Ti3SiO8 (space group C222, orthorhombic) by GGA-PBEsol -> mean atomic volume 10.7 A^3/atom